Computed values

According to LDA, Zr2SOH2Br2 (#6) (remark: doubtful: it includes the strain energy of another functional's geometry) has an energy of mixing from ZrSHBr and ZrOHBr in the R3m structure of 12.31 meV/atom.